Crystal; Symmetry; Theory; Cell volume per atom [Å³ per atom]
SnSi₂; No. 8; GFN1-xTB (tight binding); 24.7
CuP₂SbSe₆; No. 5; r2SCAN+D3(BJ); 24.4